First-principles data

At the PET-OMAD-S (machine-learned potential) level, LiNaS (P4/nmm) shows a bulk modulus of 36 GPa.
According to PET-OMat-S+D3(BJ) (machine-learned potential), Cl4S3Sc4Se (Fmm2) has a bulk modulus of 31 GPa.
According to PET-OMAD-S (machine-learned potential), CdK2S4Si (I-42m) has a bulk modulus of 27 GPa.
At the PET-MAD-S 1.6 (machine-learned potential) level, TaV4 (I4/m) shows a bulk modulus of 146 GPa.
According to DFT-PBEsol, Nb2TaVW2 (Cmmm) has a bulk modulus of 228 GPa.
At the MACE-MPA-0 (machine-learned potential) level, In2PSb (P3m1) shows a bulk modulus of 49 GPa.
According to DFT-PBEsol, CoMo2Pt5 (Amm2) has a bulk modulus of 288 GPa.
At the DFT (LDA) level, CdMg2S4Zn (P-42m) shows a bulk modulus of 68 GPa.